Calculated properties

the aqueous cleavage of the Si-O bond of SiF3-OPO(OH)2 (a cluster model of phosphosilicate glass) by H3PO4, 3 further explicit waters, etchant at 1 mol/L, associative path; LC-ωPBE-D3(BJ)/SMD//B3LYP-D4 (remark: this method missed its lab check); Gibbs energy barrier at 25 °C (largest rise from the reactants or any minimum reached first, even off the path): 49.2 kJ/mol; log10 of the Eyring rate per bond in s⁻¹ (25 °C, 1 mol/L of etchant): 4.2
the aqueous cleavage of the Ge-Si bond of Ge(SiH3)3-SiH3 (a cluster model of SiGe) by NH2O⁻, 3 further explicit waters, etchant at 1 mol/L, direct path with no adduct; PBE0-D3(BJ)/SMD//B3LYP-D4 (remark: this method missed its lab check; rough, as its top isn't a saddle; ωB97M-V's barriers for Ge and SiGe are far above those from measured etch rates); Gibbs energy barrier at 25 °C (largest rise from the reactants or any minimum reached first): 152.2 kJ/mol; log10 of the Eyring rate per bond in s⁻¹ (25 °C, 1 mol/L of etchant): -13.9
aqueous cleavage of the Si-C bond of Si(OH)F2-CH2SiH3 (a cluster model of SiC or SiCO) by F⁻ with NH4⁺, associative mechanism, 3 additional explicit waters, preformed etchant complex at 1 mol/L; PBE0-D3(BJ)/SMD//B3LYP-D4 (remark: this method missed its lab check; B3LYP-D4 and ωB97M-V disagree, so the saddle may be misplaced); Gibbs energy barrier at 25 °C (largest rise from the reactants or any minimum reached first): 137.3 kJ/mol; log10 of the Eyring rate per bond in s⁻¹ (25 °C, 1 mol/L of preassociated etchant): -11.3
the aqueous cleavage of the Si-N bond of Si(NH2)(OH)2-NHSiH3 (a cluster model of silicon nitride) by HF2⁻ with NH4⁺, 3 further explicit waters, etchant at 1 mol/L, its parts already together, associative path; ωB97M-V/C-PCM//B3LYP-D4 (remark: this method missed its lab check; probably overstates the barrier, as another protonated group would leave first; ωB97M-V's Si-N barriers are far below those from measured etch rates); Gibbs energy barrier at 25 °C (largest rise from the reactants or any minimum reached first): 58.2 kJ/mol; log10 of the Eyring rate per bond in s⁻¹ (25 °C, 1 mol/L of preassociated etchant): 2.6
Si–N acid hydrolysis with H<sub>3</sub>O⁺(aq) at SiF<sub>2</sub>-NH in cyclo-SiF<sub>2</sub>NH(SiH<sub>2</sub>NH) (Si3N4 cluster model), direct reaction in 1 M etchant without forming an adduct, 3 extra explicit solvent waters; LC-ωPBE-D3(BJ)/SMD//B3LYP-D4 (remark: this method missed its lab check; rough, as its top isn't a saddle; ωB97M-V's Si-N barriers are far below those from measured etch rates); Gibbs energy barrier at 25 °C (largest rise from the reactants or any minimum reached first): 43.5 kJ/mol; log10 of the Eyring rate per bond in s⁻¹ (25 °C, 1 mol/L of etchant): 5.2
NH<sub>3</sub>-promoted hydrolysis of the Si-O linkage of Si(OH)<sub>3</sub>-OH in water, extra explicit waters: 3, etchant: 1 M, mechanism: associative; LC-ωPBE-D3(BJ)/SMD//B3LYP-D4 (remark: this method missed its lab check); Gibbs energy barrier at 25 °C (largest rise from the reactants or any minimum reached first): 65.3 kJ/mol; log10 of the Eyring rate per bond in s⁻¹ (25 °C, 1 mol/L of etchant): 1.4
aqueous-phase scission of the Si-O linkage by HF in the Si(CH<sub>3</sub>)F<sub>2</sub>-OSiH<sub>3</sub> cluster representing a low-κ SiCOH dielectric, extra explicit waters: 3, etchant: 1 M, mechanism: associative; DLPNO-CCSD(T)/CBS//B3LYP-D4 plus ωB97M-V/SMD solvation (remark: this method missed its lab check); Gibbs energy barrier at 25 °C (largest rise from the reactants or any minimum reached first): 63.7 kJ/mol; log10 of the Eyring rate per bond in s⁻¹ (25 °C, 1 mol/L of etchant): 1.6
the aqueous cleavage of the Si-O bond of SiF3-OSi(OH)3 (a cluster model of SiO2) by HF2⁻, 2 further explicit waters, etchant at 1 mol/L, associative path; ωB97M-V/SMD//B3LYP-D4 (remark: this method missed its lab check); Gibbs energy barrier at 25 °C (largest rise from the reactants or any minimum reached first): 25.7 kJ/mol; log10 of the Eyring rate per bond in s⁻¹ (25 °C, 1 mol/L of etchant): 8.3
aqueous-phase Ge-O bond scission by HCl in the SiGe oxide model cluster Ge(OH)F<sub>2</sub>-OSiH<sub>3</sub>, associative mechanism, 3 additional explicit waters, preformed etchant complex at 1 mol/L; PBE0-D3(BJ)/SMD//B3LYP-D4 (remark: this method missed its lab check; another path, with a much lower barrier, may be taken instead); Gibbs energy barrier at 25 °C (largest rise from the reactants or any minimum reached first): 33.5 kJ/mol; log10 of the Eyring rate per bond in s⁻¹ (25 °C, 1 mol/L of preassociated etchant): 6.9
aqueous-phase HCl attack cleaving the Ti–N linkage of the Ti(OH)<sub>3</sub>-NH<sub>2</sub> cluster representing an oxidized titanium nitride surface, microsolvated by 3 additional H2O, c(preassociated etchant) = 1 mol/L, entering ligand first adds to the metal center; PBE0-D3(BJ)/SMD//B3LYP-D4 (remark: this method missed its lab check; the metal has fewer neighbors than in many solids, so may react far more easily than its film; the metal may hold too few waters; ωB97M-V's barriers on metals are below measured ones); Gibbs energy barrier at 25 °C (largest rise from the reactants or any minimum reached first): 40.4 kJ/mol; log10 of the Eyring rate per bond in s⁻¹ (25 °C, 1 mol/L of preassociated etchant): 5.7
oxidation of a model Si(100) site by H<sub>2</sub>SO<sub>5</sub> in water (Si-Si bond of SiF<sub>2</sub>-Si, edge of a Si10 cage with H caps), +3 explicit H2O, [preassociated etchant] = 1 M, stepwise oxidation; ωB97M-V/C-PCM//B3LYP-D4 (remark: this method missed its lab check); Gibbs energy barrier at 25 °C (largest rise from the reactants or any minimum reached first): 111.4 kJ/mol; log10 of the Eyring rate per bond in s⁻¹ (25 °C, 1 mol/L of preassociated etchant): -6.7
the aqueous cleavage of the Si-H bond of SiH2(GeH3)-H (a cluster model of SiGe) by water (helped by NH3), 3 further explicit waters, etchant at 1 mol/L, associative path; r2SCAN-D4/SMD//B3LYP-D4 (remark: this method missed its lab check); Gibbs energy barrier at 25 °C (largest rise from the reactants or any minimum reached first): 78.2 kJ/mol; log10 of the Eyring rate per bond in s⁻¹ (25 °C, 1 mol/L of etchant): -0.9
oxidation of the Al–As bond in the AlAs cluster model Al(OH)<sub>2</sub>(H<sub>2</sub>O)-AsH<sub>2</sub> by H<sub>2</sub>O<sub>2</sub> in aqueous solution, 3 more waters included explicitly, 1 mol dm⁻³ etchant, oxidation proceeds stepwise; ωB97M-V/SMD//B3LYP-D4 (remark: this method missed its lab check; the metal has fewer neighbors than in many solids, so may react far more easily than its film; the metal may hold too few waters; ωB97M-V's barriers on metals are below measured ones); Gibbs energy barrier at 25 °C (largest rise from the reactants or any minimum reached first): 56.3 kJ/mol; log10 of the Eyring rate per bond in s⁻¹ (25 °C, 1 mol/L of etchant): 2.9
the aqueous cleavage of the Hf-O bond of Hf(OSiH3)2(OH)-OSiH3 (a cluster model of a silicate of Hf) by H3PO4, 3 further explicit waters, etchant at 1 mol/L, a path on which the metal first binds the new group; LC-ωPBE-D3(BJ)/SMD//B3LYP-D4 (remark: this method missed its lab check; the metal has fewer neighbors than in many solids, so may react far more easily than its film; the metal may hold too few waters; ωB97M-V's barriers on metals are below measured ones; forms with a further bridge, which can be much lower, were left out); Gibbs energy barrier at 25 °C (largest rise from the reactants or any minimum reached first): 59.2 kJ/mol; log10 of the Eyring rate per bond in s⁻¹ (25 °C, 1 mol/L of etchant): 2.4
acid hydrolysis of the Si–N bond in the silicon nitride cluster model Si(OH)<sub>3</sub>-NHSiH<sub>3</sub> by H<sub>3</sub>O⁺ in aqueous solution, extra explicit waters: 2, etchant: 1 M, mechanism: associative; PBE0-D3(BJ)/SMD//B3LYP-D4 (remark: this method missed its lab check; ωB97M-V's Si-N barriers are far below those from measured etch rates); Gibbs energy barrier at 25 °C (largest rise from the reactants or any minimum reached first): 35.9 kJ/mol; log10 of the Eyring rate per bond in s⁻¹ (25 °C, 1 mol/L of etchant): 6.5
the aqueous cleavage of the W-O bond of WO2(OH)-OWO2OH (a cluster model of WO3) by acid hydrolysis with H3O⁺, 4 further explicit waters, etchant at 1 mol/L, hydrolysis; LC-ωPBE-D3(BJ)/SMD//B3LYP-D4 (remark: this method missed its lab check; the vibrations don't confirm a saddle; the metal has fewer neighbors than in many solids, so may react far more easily than its film; the metal may hold too few waters; ωB97M-V's barriers on metals are below measured ones; forms with a further bridge, which can be much lower, were left out); Gibbs energy barrier at 25 °C (largest rise from the reactants or any minimum reached first): 42.0 kJ/mol; log10 of the Eyring rate per bond in s⁻¹ (25 °C, 1 mol/L of etchant): 5.4